Computed values

With DFT-PBE, we obtain for ordered In0.2Ga0.8P (Imm2, no. 44) (+1.5% axial strain in the [100] direction) a computed VBM–CBM gap of 1.18 eV.
With EAM (force field), we obtain for Ni6PtCo3Fe2 (Pm, no. 6) a lowest zone-center optical phonon frequency (negative if imaginary) of 65.28 1/cm.
Calculations on ordered Ga0.5Al0.5N (P3m1, no. 156) with GW (G0W0 from PBE) yield a computed lowest direct bandgap of 4.046 eV.
Measurements on Ta2O5 (phase not stated) find a formation enthalpy of -2031.8 kJ/mol. Calculations on Ta2O5 (tantalum pentoxide) (I4/mmm, no. 139) with DFT-PBE yield a formation energy per atom of -2.73 eV atom⁻¹.